Within GW (G₀W₀@PBE), tetragonal scandium tantalum oxide (ScTaO$_4$) (I$\bar{4}$m2) is found to have a theoretical minimum direct energy gap of 4.496 eV.